monoclinic LaCoN3 [P2_1/m]
functional: hybrid DFT (HSE06)
computed band gap: 0.00 eV

CeB4 [P4/mbm], (201) surface
functional: DFT (r2SCAN)
work function: 3.29 eV

Sc3PdAl3Si2 [P-62m]
functional: r2SCAN+rVV10
net moment: 0.00 μB/atom

monoclinic GaAl2N3 [Cm], carriers: holes
functional: HSE06 with spin-orbit coupling where it matters, averaged at 300 K, over all directions
mean hole mass in HSE06: 1.79 mₑ